When Mg$_{2}$NbPd$_{3}$ (P4/mmm, No. 123) is calculated with r2SCAN+SOC, the cell volume per atom is 15.7 Å³ per atom.

We ran PBEsol on Ti$_{3}$Mo$_{3}$PtAl (R3, No. 146) and found that its room-temperature resistivity is 132.8 μΩ·cm.